a-GaZnO (Ga:Zn = 1:5), Zn atom (bonded to 5 O; 3.25 Å from the defect) at interstitial H (charge -1; as H on metal; nearest metals Zn at 1.7 Å, Zn at 1.8 Å, Zn at 2.9 Å, Zn at 3.0 Å and Ga at 3.1 Å)
functional: DFT-r2SCAN
remark: not checked against measurements; a learned potential made the glass; usually not the lowest form at this charge; without the cell's charged background, about 0.2 eV higher per unit of positive charge; with the core hole its sign may differ
initial-state Zn 1s binding-energy shift (relative to its element's mean in the defect-free film): -0.20 eV
initial-state Zn 1s binding-energy shift (relative to the same atom without the defect): 0.38 eV

a-InZnO (In:Zn = 1:3), Zn atom (bonded to 3 O; to 4 O without the defect; 2.82 Å from the defect) at an O vacancy with one H 3.7 Å away (charge -1; as H on metal; the missing O was bonded to 4 Zn; the metals nearest to the vacant site are Zn at 1.3 Å, Zn at 1.7 Å, Zn at 1.7 Å, Zn at 2.8 Å and In at 3.3 Å)
functional: DFT-r2SCAN
remark: not checked against measurements; a learned potential made the glass; it may ionize in a larger cell; metals trap two of the electrons, and in HSE06 such forms are almost never as stable as charge +1; includes a lasting rearrangement of the glass; without the cell's charged background, about 0.2 eV higher per unit of positive charge; with the core hole its sign may differ
initial-state Zn 1s binding-energy shift (relative to its element's mean in the defect-free film): 0.20 eV
initial-state Zn 1s binding-energy shift (relative to the same atom without the defect): 0.50 eV

a-InGaZnO$_{4}$ (low density, 5.24 g/cc), Zn atom (bonded to 4 O; 3.06 Å from the defect) at an O vacancy with one H 2.5 Å away (charge -1; as H on metal; the missing O was bonded to 2 In and 2 Zn; the metals nearest to the vacant site are In at 1.7 Å, Zn at 1.8 Å, In at 2.1 Å, Zn at 2.3 Å and Ga at 3.4 Å)
functional: DFT-r2SCAN
remark: not checked against measurements; a learned potential made the glass; it may ionize in a larger cell; metals trap two of the electrons, and in HSE06 such forms are almost never as stable as charge +1; without the cell's charged background, about 0.2 eV higher per unit of positive charge; with the core hole its sign may differ
initial-state Zn 1s binding-energy shift (relative to its element's mean in the defect-free film): -0.16 eV
initial-state Zn 1s binding-energy shift (relative to the same atom without the defect): -0.03 eV

a-GaZnO (Ga:Zn = 1:2), Zn atom (bonded to 4 O; 2.56 Å from the defect) at an O vacancy (charge +2; the missing O was bonded to 1 Ga and 2 Zn; nearest metals Zn at 2.3 Å, Zn at 2.6 Å, Ga at 2.9 Å, Zn at 3.1 Å and Zn at 3.1 Å)
functional: DFT-r2SCAN
remark: not checked against measurements; a learned potential made the glass; without the cell's charged background, about 0.2 eV higher per unit of positive charge; with the core hole its sign may differ
initial-state Zn 1s binding-energy shift (relative to its element's mean in the defect-free film): 0.42 eV
initial-state Zn 1s binding-energy shift (relative to the same atom without the defect): 0.35 eV

a-In–Ga–Zn–O with cation ratio In:Ga:Zn = 5:1:6, Zn atom (bonded to 5 O; 2.36 Å from the defect) at interstitial H (charge -1; as a hydroxyl; nearest metals Zn at 2.4 Å, Zn at 2.4 Å, Zn at 2.4 Å, Ga at 2.6 Å and In at 2.7 Å)
functional: DFT-r2SCAN
remark: not checked against measurements; a learned potential made the glass; it may ionize in a larger cell; metals trap two of the electrons, and in HSE06 such forms are almost never as stable as charge +1; includes a lasting rearrangement of the glass; without the cell's charged background, about 0.2 eV higher per unit of positive charge; with the core hole its sign may differ
initial-state Zn 1s binding-energy shift (relative to its element's mean in the defect-free film): -0.21 eV
initial-state Zn 1s binding-energy shift (relative to the same atom without the defect): 0.06 eV

amorphous In-Ga-Zn oxide (In:Ga:Zn = 4:1:1), Zn atom (neighbours O at 1.91, 1.94, 1.96 and 2.08 Å; nearest metal In at 3.00 Å), defect-free, quenched sample 5
functional: DFT-r2SCAN
remark: not checked against measurements; a learned potential made the glass
initial-state Zn 1s binding-energy shift (relative to its element's mean in the defect-free film): 0.13 eV

a-In–Ga–Zn–O with cation ratio In:Ga:Zn = 3:1:2, Zn atom (bonded to 4 O; 2.83 Å from the defect) at interstitial H (charge +1; as a hydroxyl; nearest metals Zn at 2.4 Å, Zn at 2.5 Å, Zn at 2.7 Å, Zn at 2.8 Å and Ga at 3.1 Å)
functional: DFT-r2SCAN
remark: not checked against measurements; a learned potential made the glass; without the cell's charged background, about 0.2 eV higher per unit of positive charge; with the core hole its sign may differ
initial-state Zn 1s binding-energy shift (relative to its element's mean in the defect-free film): 0.02 eV
initial-state Zn 1s binding-energy shift (relative to the same atom without the defect): 0.10 eV

a-In–Ga–Zn–O with cation ratio In:Ga:Zn = 2:1:3, Zn atom (bonded to 3 O; to 4 O without the defect; 1.66 Å from the defect) at an O vacancy holding one H (charge -1; as H on metal; the missing O was bonded to 1 In, 1 Ga and 1 Zn; nearest metals Zn at 1.7 Å, Ga at 1.7 Å, In at 2.3 Å, In at 2.8 Å and Zn at 3.2 Å)
functional: DFT-r2SCAN
remark: not checked against measurements; a learned potential made the glass; it may ionize in a larger cell; metals trap two of the electrons, and in HSE06 such forms are almost never as stable as charge +1; without the cell's charged background, about 0.2 eV higher per unit of positive charge; with the core hole its sign may differ
initial-state Zn 1s binding-energy shift (relative to its element's mean in the defect-free film): 0.56 eV
initial-state Zn 1s binding-energy shift (relative to the same atom without the defect): 0.68 eV

a-InZnO (In:Zn = 1:5), Zn atom (bonded to 4 O; 3.62 Å from the defect) at an O vacancy with one H 4.0 Å away (charge -1; as H on metal; the missing O was bonded to 4 Zn; the metals nearest to the vacant site are In at 1.9 Å, Zn at 2.0 Å, Zn at 2.0 Å, Zn at 2.0 Å and In at 3.2 Å)
functional: DFT-r2SCAN
remark: not checked against measurements; a learned potential made the glass; it may ionize in a larger cell; metals trap two of the electrons, and in HSE06 such forms are almost never as stable as charge +1; without the cell's charged background, about 0.2 eV higher per unit of positive charge; with the core hole its sign may differ
initial-state Zn 1s binding-energy shift (relative to its element's mean in the defect-free film): 0.04 eV
initial-state Zn 1s binding-energy shift (relative to the same atom without the defect): 0.12 eV

a-InZnO (In:Zn = 1:2), Zn atom (bonded to 4 O; 3.05 Å from the defect) at an O vacancy (charge +2; the missing O was bonded to 1 In and 3 Zn; nearest metals Zn at 2.5 Å, In at 2.8 Å, Zn at 2.9 Å, Zn at 3.0 Å and Zn at 3.1 Å)
functional: DFT-r2SCAN
remark: not checked against measurements; a learned potential made the glass; without the cell's charged background, about 0.2 eV higher per unit of positive charge; with the core hole its sign may differ
initial-state Zn 1s binding-energy shift (relative to its element's mean in the defect-free film): -0.03 eV
initial-state Zn 1s binding-energy shift (relative to the same atom without the defect): 0.04 eV

a-In–Ga–Zn–O with cation ratio In:Ga:Zn = 1:3:6, Zn atom (bonded to 5 O; 3.13 Å from the defect) at interstitial H (charge -1; as H on metal; nearest metals In at 1.8 Å, Zn at 1.9 Å, Zn at 2.5 Å, Zn at 3.0 Å and Zn at 3.0 Å)
functional: DFT-r2SCAN
remark: not checked against measurements; a learned potential made the glass; usually not the lowest form at this charge; without the cell's charged background, about 0.2 eV higher per unit of positive charge; with the core hole its sign may differ
initial-state Zn 1s binding-energy shift (relative to its element's mean in the defect-free film): -0.07 eV
initial-state Zn 1s binding-energy shift (relative to the same atom without the defect): 0.03 eV

amorphous In-Ga-Zn oxide (In:Ga:Zn = 1:1:4), Zn atom (bonded to 4 O; 2.94 Å from the defect) at an O vacancy with one H 4.2 Å away (charge -1; as H on metal; the missing O was bonded to 4 Zn; the metals nearest to the vacant site are Zn at 1.5 Å, Zn at 1.7 Å, In at 2.1 Å, Zn at 2.7 Å and Zn at 3.3 Å)
functional: DFT-r2SCAN
remark: not checked against measurements; a learned potential made the glass; it may ionize in a larger cell; metals trap two of the electrons, and in HSE06 such forms are almost never as stable as charge +1; without the cell's charged background, about 0.2 eV higher per unit of positive charge; with the core hole its sign may differ
initial-state Zn 1s binding-energy shift (relative to its element's mean in the defect-free film): -0.09 eV
initial-state Zn 1s binding-energy shift (relative to the same atom without the defect): 0.12 eV